Formula  Space group  Case  Functional  Result  measured
LuTl$_{2}$LiCl$_{6}$  Fm$\bar{3}$m  -  r2SCAN  D$_{calc}$ 5.07 g/cm3; decomposition energy (negative if stable) 7 meV per atom; E$_{coh}$ per atom 3.73 eV/atom  LuTl2LiCl6 (phase not stated): density 5.06 g/cm³ (single crystal, 1% Ce-doped)
BeNiS2  P-4m2  -  r2SCAN+rVV10  D$_{calc}$ 3.67 g/cm3; decomposition energy (negative if stable) 63 meV per atom; E$_{coh}$ per atom 4.55 eV/atom  -
Al$_{3}$Fe$_{3}$YLu$_{2}$  R$\bar{3}$m  -  PBEsol  D$_{calc}$ 7.56 g/cm3; electronic density of states at the Fermi level N(E$_{F}$) 0.68 per eV per atom  -
Ni$_{3}$TlRbS$_{4}$  Fmm2  -  r2SCAN+rVV10  D$_{calc}$ 5.16 g/cm3; decomposition energy (negative if stable) -6 meV per atom; E$_{coh}$ per atom 4.04 eV/atom  -
TlPb2Te4  R-3m  no spin  r2SCAN+rVV10  D$_{calc}$ 7.77 g/cm3; E$_{coh}$ per atom 2.97 eV/atom; electronic density of states at the Fermi level N(E$_{F}$) 0.05 per eV per atom  -
Th4C3  Pm-3m  -  r2SCAN  D$_{calc}$ 10.64 g/cm3; decomposition energy (negative if stable) 66 meV per atom; E$_{coh}$ per atom 6.97 eV/atom; electronic density of states at the Fermi level N(E$_{F}$) 0.64 per eV per atom  -
KNa2BN2  I4/mmm  -  r2SCAN+rVV10  D$_{calc}$ 2.30 g/cm3; decomposition energy (negative if stable) -37 meV per atom; E$_{coh}$ per atom 3.86 eV/atom  -
MnThC$_{2}$  Amm2  -  r2SCAN  D$_{calc}$ 9.22 g/cm3; decomposition energy (negative if stable) 18 meV per atom; E$_{coh}$ per atom 6.40 eV/atom; electronic density of states at the Fermi level N(E$_{F}$) 0.12 per eV per atom  -
spinel WAg$_{2}$O$_{4}$  -  -  r2SCAN+rVV10  D$_{calc}$ 7.69 g/cm3; decomposition energy (negative if stable) 31 meV per atom; E$_{coh}$ per atom 5.13 eV/atom  WAg2O4 (high-temperature, Pnn2): density 7.88 g/cm³
Be$_{3}$Os  Pmmn  -  r2SCAN  D$_{calc}$ 9.72 g/cm3; E$_{coh}$ per atom 5.21 eV/atom; electronic density of states at the Fermi level N(E$_{F}$) 0.042 per eV per atom  -
OsFeF$_{6}$  P$\bar{1}$  -  r2SCAN+U  D$_{calc}$ 5.73 g/cm3  -
V$_{2}$LiCl$_{6}$  P312  -  r2SCAN+U+rVV10  D$_{calc}$ 2.76 g/cm3; decomposition energy (negative if stable) 28 meV per atom  -
Mo$_{3}$BaSe$_{3}$  P6$_{3}$/m  -  r2SCAN  D$_{calc}$ 6.91 g/cm3; E$_{coh}$ per atom 4.77 eV/atom; electronic density of states at the Fermi level N(E$_{F}$) 0.35 per eV per atom  -
HgMoO4  C2/c  -  r2SCAN  D$_{calc}$ 7.24 g/cm3; decomposition energy (negative if stable) -63 meV per atom; E$_{coh}$ per atom 4.49 eV/atom  -
RbTaF6  R-3m  -  PBE  D$_{calc}$ 4.22 g/cm3; decomposition energy (negative if stable) -64 meV per atom; E$_{coh}$ per atom 5.26 eV/atom  -
SrCl$_{2}$O$_{4}$  Ccce  -  r2SCAN  D$_{calc}$ 3.27 g/cm3; decomposition energy (negative if stable) 300 meV per atom; E$_{coh}$ per atom 3.19 eV/atom  SrCl2O4 (phase not stated): density 3.23 g/cm³ (298 K)
MnLi$_{2}$Cl$_{4}$  Imma  -  r2SCAN+U  D$_{calc}$ 2.43 g/cm3; decomposition energy (negative if stable) -4 meV per atom  -
ZnRu$_{2}$Np  R$\bar{3}$m  -  PBE  D$_{calc}$ 12.24 g/cm3; decomposition energy (negative if stable) 153 meV per atom; E$_{coh}$ per atom 4.91 eV/atom; electronic density of states at the Fermi level N(E$_{F}$) 1.71 per eV per atom  -
KSrCoH6  F-43m  -  PBE  D$_{calc}$ 2.90 g/cm3; E$_{coh}$ per atom 2.73 eV/atom  -
NiTl$_{2}$F$_{4}$  I4/mmm  -  r2SCAN+U  D$_{calc}$ 7.83 g/cm3; decomposition energy (negative if stable) -12 meV per atom  -
CsHSO3  R3m  -  PBE  D$_{calc}$ 3.08 g/cm3; decomposition energy (negative if stable) 93 meV per atom; E$_{coh}$ per atom 3.98 eV/atom  -
IrNiCo$_{2}$Fe$_{4}$  P4/mmm  -  r2SCAN  D$_{calc}$ 10.28 g/cm3; decomposition energy (negative if stable) 53 meV per atom; E$_{coh}$ per atom 5.13 eV/atom; electronic density of states at the Fermi level N(E$_{F}$) 0.85 per eV per atom  -
SrGeP$_{2}$  I$\bar{4}$m2  -  r2SCAN  D$_{calc}$ 4.08 g/cm3; decomposition energy (negative if stable) 192 meV per atom; E$_{coh}$ per atom 3.66 eV/atom  -
Ta$_{4}$C$_{3}$N  Pm$\bar{3}$m  -  r2SCAN  D$_{calc}$ 14.63 g/cm3; decomposition energy (negative if stable) 81 meV per atom; E$_{coh}$ per atom 8.21 eV/atom; electronic density of states at the Fermi level N(E$_{F}$) 0.33 per eV per atom  -